Computed values

Q: What does DFT-r2SCAN give for In<sub>2</sub>Cd<sub>2</sub>PtRhLi<sub>2</sub> in P-4m2?
A: The bare Drude plasma energy is 6.95 eV, the smallest principal Drude plasma energy ħω_p is 6.76 eV, the lowest volume plasmon energy E<sub>p</sub> is 11.65 eV, the plasmonic figure of merit −ε′/ε″ at 633 nm is 1.0, the fraction of incident sunlight absorbed by an opaque specimen is 29 % and the fraction of daylight transmitted by a 10-nm-thick film is 47 %.

Task: estimate the DFT-r2SCAN result for the titanium iridium phosphide TiIrP in P2<sub>1</sub>/m.
Answer: bare Drude plasma energy 1.91 eV, smallest principal Drude plasma energy ħω_p 1.23 eV, lowest volume plasmon energy E<sub>p</sub> 22.95 eV, fraction of incident sunlight absorbed by an opaque specimen 46 %, fraction of daylight transmitted by a 10-nm-thick film 18 % and width of the hyperbolic frequency range 0.00 eV

Q: What does DFT-r2SCAN give for MnPt3 in P63/mmc?
A: The bare Drude plasma energy is 5.69 eV, the smallest principal Drude plasma energy ħω_p is 5.37 eV, the plasmonic figure of merit −ε′/ε″ at 633 nm is 0.32, the fraction of incident sunlight absorbed by an opaque specimen is 34 %, the fraction of daylight transmitted by a 10-nm-thick film is 23 % and the width of the hyperbolic frequency range is 0.00 eV.

Q: What does DFT-r2SCAN give for Sc2TiB6 in P6/mmm?
A: The bare Drude plasma energy is 4.84 eV, the smallest principal Drude plasma energy ħω_p is 4.35 eV, the lowest volume plasmon energy E<sub>p</sub> is 1.37 eV, the width of the transparency window above the plasmon is 0.00 eV, the fraction of incident sunlight absorbed by an opaque specimen is 48 % and the fraction of daylight transmitted by a 10-nm-thick film is 26 %.